{"compound": "TaNbPd₁₀", "space_group": "C2/m", "method": "r2SCAN", "mean distance between the niobium site and the 12 closest atoms [angstrom]": 2.756}
{"compound": "Ti₃NbAl₄", "space_group": "C2", "method": "r2SCAN", "mean distance between the niobium site and the 12 closest atoms [angstrom]": 2.870}
{"compound": "NbAl₂", "space_group": "P2/m", "method": "r2SCAN", "mean distance between the niobium site and the 12 closest atoms [angstrom]": 2.860}